1. Y3Sc2InN6 (space group P2/m): r2SCAN m_e* 0.31 m₀